First-principles data

compound, space group, method, remark, result
Ba2Si, Pnma, Boltzmann equation in r2SCAN, -, "share of the lattice thermal conductivity that is tunnelling between modes at 300 K by the Boltzmann equation in r2SCAN 10.17 %; ratio of the lattice thermal conductivity in r2SCAN at 300 K in the best direction to that in the worst 1.07; lattice thermal conductivity in r2SCAN at 300 K in the worst direction 1.02 W/(m K); mean width of the phonons, as a share of their frequency, in r2SCAN at 300 K 2.6 %; mean lattice thermal conductivity at 300 K by the Boltzmann equation in r2SCAN 1.05 W/(m K)"
TlCrTeO6, P-31c, "Meep, on r2SCAN+U with the gap of HSE06", -, wire-grid extinction ratio at 365 nm 3.6 dB; wire-grid transmittance at 365 nm 89 %
Ru2Ge, Pnma, DFT-r2SCAN, -, "spin polarisation of the current, negative for the minority spin 0.00 %; lowest plasma frequency of any direction 2.66 eV; highest plasma frequency of any direction 4.35 eV; resistivity times mean free path 13.0 10⁻¹⁶ Ω m²; resistivity times mean free path, along the best axis 8.7 10⁻¹⁶ Ω m²; resistivity times mean free path, along the worst axis 18.0 10⁻¹⁶ Ω m²"
Ho2FeAl3, R-3m, r2SCAN+rVV10, 4f moments left out, net magnetic moment 0.4 μB/atom